DFT results

At the HSE06 level, Ga<sub>4</sub>P<sub>3</sub>Sb in Amm2, orthorhombic (keeping the Ga<sub>4</sub>P<sub>3</sub>As lattice) shows a theoretical minimum direct band gap of 1.114 eV.
According to PBEsol, Sn2NbTiO6 in I4mm (remark: doubtful) has a cell parameter along the c axis of 8.302 Å and an average Nb-site bond length (5 nearest neighbors) of 1.980 Å.
At the LDA level, ReNb<sub>3</sub>S<sub>8</sub> in R3m, rhombohedral shows a bulk modulus of 66 GPa.
According to MACE-MPA-0 (machine-learned potential), Ga4NAsSb2 in R3m has a formation energy per atom of 0.00 eV atom⁻¹.